DFT results

Mg2PdBi (P4/mmm), (110) surface, thickness t = 4.6 Å by DFT-PBEsol → WF 3.93 eV
RuCo7Si8 (R3), neutral Si vacancy (site 4 of 4), 32-atom cell by DFT-r2SCAN → maximum change in position of a host atom 0.103 Å
Ta3Cu2Al3 (P3m1), (11-20) surface, thickness t = 6.5 Å by PET-OMAD-S (machine-learned potential) → surface energy per unit area 1.75 J m-2
W2P3 (C2/m), (100) surface, 10.4 Å film by DFT (LDA) (remark: doubtful: it includes the strain energy of another functional's geometry) → surface energy per unit area 1.35 J m-2
Be2Re, (10-10)-oriented film, about 11 Å thick, with hafnium in place of the outermost beryllium by MS-PBEl → WF 3.61 eV
TiFePt2, (100)-oriented film, thickness ≈ 8 Å, indexed as {110} in the underlying tetragonal cell by DFT-r2SCAN (remark: doubtful) → magnetic moment per atom 0.56 μB per atom
RhCo5Ni2 (Pmmn), (100) surface, thickness t = 4.0 Å by DFT-HSE06 (remark: doubtful: the cells may be in different spin or electronic states, so their differences needn't come from the stated change) → magnetic moment per atom 1.62 μB per atom
InGaAl2O6 (C2/c), (001) surface, thickness t = 7.8 Å by DFT-PBEsol → surface energy per unit area 1.40 J m-2
HfZrCuSi4, (001)-oriented film, thickness t ≈ 7 Å (ordered-cell indices) by HISS → calculated E_g 0.00 eV
ScRu4Sn6 (I-42m) by r2SCAN+D3(BJ) → near-Fermi-level density of states (DOS, window half-width ≈ 0.4 eV) 0.560 states/eV per atom
CaPbO3 (Pnma), (001) surface, thickness t = 5.7 Å by DFT-HSE06 → surface energy per unit area 0.92 J m-2
Ni9Sn2Sb (I4/mmm), neutral Ni vacancy (site 2 of 4), cell size N_atoms = 48 by DFT-r2SCAN → average outward relaxation of the first-neighbor shell around the defect -0.018 Å, maximum change in position of a host atom 0.121 Å
AgAl7 (P4/mmm), neutral Ag-on-Al antisite (site 3 of 4), cell size N_atoms = 32 by DFT-PBEsol → near-Fermi-level density of states (DOS, window half-width ≈ 0.4 eV) 0.374 states/eV per atom
Co2Pt3Cu (P4/mmm) by DFT-PBEsol → elastic tensor component C13 190.1 GPa, elastic tensor component C33 317.6 GPa, elastic tensor component C44 130.3 GPa, maximum site-projected spin moment 1.919 μB, Poisson's ratio (Hill) 0.306, longitudinal wave velocity of the polycrystalline aggregate 4.880 km/s
HfW2O8 (P-3m1), sheet, 1 layer by HSE06+D3 → CBM depth below vacuum 4.78 eV
Li10C19PO20 (Cm) by DFT-r2SCAN → maximum site-projected spin moment 0.137 μB